Simulation summary

We ran HSE06 on r2SCAN geometries on a Zn atom (bonded to 3 O; 2.12 Å from the defect) at an O vacancy (charge 0; the missing O was bonded to 2 In and 2 Zn; nearest metals In at 1.4 Å, Zn at 2.1 Å, In at 2.7 Å, Zn at 3.2 Å and Zn at 3.3 Å) in amorphous In-Zn oxide (In:Zn = 1:3) (remark: such values missed their lab check; a learned potential made the glass; includes a lasting rearrangement of the glass) and found that its quadrupole coupling C_Q of ⁶⁷Zn is -15.1 MHz.

We ran HSE06 (partly with r2SCAN force constants) + T-matrix and Boltzmann transport on Al substituting for In (Al_In) in indium phosphide (charge q = 0, n_def = 1×10²⁰ cm⁻³) (remark: the same calculation in r2SCAN missed its lab check) and found that its mean phonon-defect scattering rate from the mass change alone (0.5 THz) is 0.026 ns⁻¹, its mean phonon-defect scattering rate from the mass change alone (1 THz) is 0.45 ns⁻¹, its mean phonon-defect scattering rate from the mass change alone (1.5 THz) is 2.8 ns⁻¹, its mean phonon-defect scattering rate from the mass change alone (2 THz) is 13 ns⁻¹ and its mean phonon-defect scattering rate from the mass change alone (3 THz) is 72 ns⁻¹.